Calculated properties

formula  space group  case  functional  cell length a [angstrom]  mean dopant–neighbour distance over the 6 closest atoms [angstrom]  per-atom volume change ΔV/V<sub>0</sub> [%]
rock-salt KBr  Fm-3m  Na substituting for K, 1 in 16  HSE06  6.633  3.177  -1.678